Calculated properties

tetragonal Ba2BrF2I [No. 99], point defect Te_Br, 1 in every 4 substituted / N12 (remark: doubtful: it includes the strain energy of another functional's geometry) / substitution energy 3.05 eV
monoclinic CaI6Th [No. 12], isolated sheet, N = 3 layers / r2SCAN+D3(BJ) / mean distance to the nearest neighbour 3.073 Å / height between the outermost atoms 17.25 Å / mean spacing of the layers 6.463 Å
Ca2AlTaO6 [P21/c], (010) surface, 8.1 Å film / r2SCAN / surface energy 1.65 J/m2
rhombohedral Ba2LaNbO6 [No. 148], point defect Ti_Nb, 1 in every 4 substituted / WC / calculated widest gap near the Fermi level 3.062 eV / calculated gap between filled and empty levels 0.000 eV
tetragonal AgCa2Ga3Pt4 [No. 115] / r2SCAN / density of states within about 0.4 eV of the Fermi level 0.344 states/eV per atom
rhombohedral SSbSc2 [No. 166] / OFR2 / density of states within about 0.2 eV of the Fermi level 0.474 states/eV per atom / mean Fermi velocity 4.633 10⁵ m/s
tetragonal Co2GaY2 [No. 127] / PBEsol+DMFT / largest lasting moment of a d shell in the paramagnet 0.383 μB / largest instantaneous moment of a d shell 1.465 μB
orthorhombic CsH2PO4 (cesium dihydrogen phosphate) [No. 43] / DD-PBE0 / calculated band gap 9.43 eV
Pb4ZnCdSn2Te8 [I4/mmm] / r2SCAN / energy of formation -0.36 eV/atom
orthorhombic B2Co5Ni [No. 31], point defect P_B (site 2 of 2), 1 in every 8 substituted / PET-OMat-S (machine-learned potential) / substitution energy -0.32 eV
orthorhombic GeO4Sn [No. 47] / HSE03 / calculated band gap 2.56 eV
MgMnIn4Se8 [R3m], S substituting for Se (next to 3 In and 1 Mg), 1 in 16 / r2SCAN (remark: not the ground state) / density of states within about 0.4 eV of the Fermi level 0.098 states/eV per atom / spin polarisation near the Fermi level 93.10 % / net spin moment of the cell 9.973 μB / largest spin moment on one atom 4.501 μB
orthorhombic MoP2 (molybdenum diphosphide) [No. 36], point defect Sb_Mo, 1 in every 12 substituted / PBEsol / substitution energy 5.13 eV
cubic GeV7 [No. 200], point defect Sn_Ge, 1 in every 4 substituted / r2SCAN / lattice constant a 4.765 Å / mean distance from the doped site to its 12 nearest neighbours 2.737 Å / change in volume per atom 1.622 %
hexagonal HfN6Zr5 [No. 187], point defect Mo_Zr (site 1 of 3), 1 in every 20 substituted / r2SCAN / lattice constant a 3.164 Å / lattice constant c 16.45 Å / mean distance from the doped site to its 6 nearest neighbours 2.253 Å / change in volume per atom -0.826 %
trigonal Ba3CaO9Rh2 [No. 164], point defect C_O (next to 1 Rh), 1 in every 18 substituted / r2SCAN / lattice constant a 5.861 Å / lattice constant c 7.204 Å / mean distance from the doped site to its nearest neighbour 1.641 Å / change in volume per atom 2.373 %
tetragonal AlCo2Ir2MgTi2 [No. 115] / PBEsol / density of states within about 0.4 eV of the Fermi level 0.441 states/eV per atom / spin polarisation near the Fermi level 41.26 % / largest spin moment on one atom 0.585 μB
tetragonal Al3BaGa4 [No. 123] / PET-OMAD-S (machine-learned potential) / bulk modulus 56 GPa
rhombohedral AuPd3Sb6Sn2 [No. 148], point defect Cu_Pd, 1 in every 6 substituted / r2SCAN / lattice constant a 9.311 Å / lattice constant c 11.37 Å / mean distance from the doped site to its 6 nearest neighbours 2.666 Å / change in volume per atom -0.510 %
monoclinic AgLa2Si(010) slab [No. 11], thickness t = 4.4 Å / r2SCAN+rVV10 / density of states within about 0.2 eV of the Fermi level 0.677 states/eV per atom
orthorhombic BrGaS [No. 31], isolated sheet, N = 2 layers / TASK / electron affinity 3.48 eV
tetragonal BeTe2Zn [No. 115], point defect H_i^0, 32-atom simulation cell / PBEsol / net spin moment of the cell 1 μB / largest spin moment on one atom 0.130 μB
orthorhombic CaCuS3Sc [No. 63], point defect Y_Sc, 1 in every 6 substituted / HISS / calculated widest gap near the Fermi level 2.403 eV / calculated gap between filled and empty levels 2.403 eV
orthorhombic Al2As4In3Sb [No. 44] / HISS / mean electron mass 0.08 m_e
YMnCrSi2 [I-4m2], Fe substituting for Mn, 1 in 5 / HSE06 / largest spin moment on one atom 4.026 μB
Mg4LaIr2 [P42/mnm], (100) surface, 12.6 Å film / HSE06 / work function 3.77 eV
MoMnFeAl [P4mm] / r2SCAN / density of states within about 0.4 eV of the Fermi level 0.466 states/eV per atom
cubic BaGeIr(001) slab [No. 198], thickness t = 10.1 Å / vdW-DF2 / density of states within about 0.2 eV of the Fermi level 0.469 states/eV per atom
monoclinic Ge2Sb4Se3Te5 [No. 8], point defect As_Te (site 5 of 5), 1 in every 15 substituted / rVV10 / substitution energy 0.36 eV
monoclinic FH4Na5 [No. 12] / optB88-vdW (remark: doubtful: it includes the strain energy of another functional's geometry) / energy of formation -0.90 eV/atom
tetragonal IrPtRh2 [No. 123], point defect Mn_Rh, 1 in every 16 substituted / HISS / density of states within about 0.4 eV of the Fermi level 0.634 states/eV per atom / spin polarisation near the Fermi level -2.58 % / largest spin moment on one atom 4.343 μB
Ca2Cu2AsSb [P-6m2], neutral H interstitial, 24-atom cell, from the pure elements / HSE06 (remark: doubtful: it includes the strain energy of another functional's geometry) / defect formation energy 0.67 eV